{"compound": "Cd2SSe", "space_group": "R3m", "system": "-3% biaxial strain in the (0001) plane, other dimensions held", "method": "Stillinger-Weber (force field)", "remark": "without LO-TO splitting", "highest zone-center phonon [cm⁻¹]": 381}
{"compound": "AlTaO4", "space_group": "Cmmm", "system": "[100], [001] shear strain component = +1.8%", "method": "DFT-PBE", "mean distance to the nearest neighbour [Å]": 1.951, "shortest distance from Ta to its first shell of neighbours [Å]": 1.987, "longest distance from Ta to its first shell of neighbours [Å]": 2.001}
{"compound": "Mo3NbS8", "space_group": "P-6m2", "method": "rev-vdW-DF2", "volume [Å³ per atom]": 18}
{"compound": "Sn2CGe", "space_group": "R3m", "system": "biaxially strained by -0.5% in the (10-10) plane", "method": "DFT-PBE", "lattice constant c [Å]": 20.03, "density [g/cm³]": 5.870, "mean distance to the nearest neighbour [Å]": 2.346, "shortest distance from Ge to its first shell of neighbours [Å]": 2.573, "longest distance from Ge to its first shell of neighbours [Å]": 2.675, "strain normal to the (10-10) plane [%]": 0.399}
{"compound": "KCdMnF6", "space_group": "Imma", "method": "PBE+U", "lattice constant a [Å]": 7.157, "lattice constant b [Å]": 7.759, "lattice constant c [Å]": 10.15}
{"compound": "PbSn", "space_group": "R-3m", "system": "biaxially strained by -1.5% in the (10-10) plane", "method": "DFT (LDA)", "remark": "doubtful", "energy relative to the unstrained cell [meV/atom]": 1.876}
{"compound": "B20 CoSi", "space_group": "P213", "method": "DFT (LDA)", "volume [Å³ per atom]": 10}
{"compound": "WSSe", "system": "atomically thin sheet, in-plane strain: +1.6%, biaxial", "method": "HSE06@PBE", "theoretical band gap [eV]": 1.9}